Computed values

We ran PBEsol on HSE06 geometries on Al on Ga's site next to Li on Ga's site in wurtzite GaN in P63mc (charge -1, spin 1/2, about C1 symmetry, nucleus: Al with 4 N at 1.83 to 1.92 Å, part of the defect, 3.87 Å from the atom with the most spin) (remark: the isotropic part lacks core polarization) and found that its ²⁷Al isotropic hyperfine coupling constant is -2.10 MHz and its axial part b of the aluminum-27 hyperfine interaction (A∥ = A_iso + 2b) is 0.22 MHz.
We ran r²SCAN on an O atom (bonded to 2 In and 1 Ga; 2.59 Å from the defect) at an O vacancy holding one H (charge -1; as H on metal; the missing O was bonded to 1 In and 2 Ga; nearest metals Ga at 1.3 Å, Ga at 2.0 Å, In at 2.2 Å, Ga at 3.5 Å and Ga at 3.6 Å) in amorphous ternary oxide containing indium and gallium in a mole ratio of 1 to 5 (remark: not checked against measurements; a learned potential made the glass; metals trap two of the electrons, and in HSE06 such forms are almost never as stable as charge +1; without the cell's charged background, about 0.2 eV higher per unit of positive charge; with the core hole its sign may differ) and found that its initial-state oxygen 1s core-electron binding energy minus its mean value in the film without defects is -0.18 eV and its initial-state O 1s core-level binding energy shift relative to the same atom in the defect-free structure is -0.07 eV.
We ran HISS on Ag on Ga's site in zinc-blende GaP in F-43m (net spin 3 μB at charge +1 and 2 μB at charge 0) (remark: the spin is unsure; such values missed their lab check) and found that its PL FWHM (0 K, electron capture, initial charge +1) is 0.15 eV.
When the band of the antisymmetric Si-O stretch of O bonded to two Si (one mode per cell) at the reacting site before the step O-SiMe3* + [AlMe2(OiPr)]2 → O-Al2Me3(OiPr)2* + SiMe4 (earlier: SiMe3(NMe2) binds at O-H and loses NMe2 as HNMe2) on OH-terminated α-cristobalite SiO2(101) with 4.9 single Si-OH groups per nm² (1.6 nm² cell) is calculated with rev-vdW-DF2 (remark: such values missed their lab check in r2SCAN+rVV10), the harmonic wavenumber is 1042 cm^-1.
When one impact of a neutral 50 eV Ar atom on hydroxylated α-Al2O3(0001) with 15.3 bridging OH per nm² (incident along the normal, on a line that passes 1.44 Å from H 0.8 Å above the top and 0.95 Å from O at the top, slab at 0 K) is calculated with r2SCAN+rVV10 on r2SCAN geometries (remark: not checked against measurements; a longer run might end differently; one trajectory, not a mean), the lasting change in total energy on going from the undisturbed target and free incident particle to the relaxed target plus any departed particles at rest is 4.33 eV.
We ran PBE0-D3(BJ)/SMD//B3LYP-D4 on oxidation of Si(SiH3)(OH)2-H at its Si-H bond by H2O2 with F⁻ ions in aqueous solution (cluster model of Si) (3 further explicit waters, etchant at 1 mol/L, its parts already together, multistep oxidation) (remark: this method missed its lab check; the change with temperature is unreliable) and found that its log10 k (Eyring, per bond, k in s⁻¹, 80 °C, 1 M preassociated etchant) is -0.7.
We ran RPBE on Ag in Fm-3m (in tension along [111], other stresses relaxed) (remark: not checked against measurements; in r2SCAN an instability sets in before the peak) and found that its critical engineering strain ε_c at peak tensile stress is 20 %.
When Mn_i diffusion in TiSi in Pnma (axes b < c < a) is calculated with r²SCAN (remark: not checked against measurements), the migration energy along [010] is 1.35 eV, the E_m (3D) is 1.92 eV and the solution energy at the highest saddle point, relative to bulk Mn is 4.55 eV.